* B5N2P2As (R3m): PBEsol formation energy -0.15 eV/atom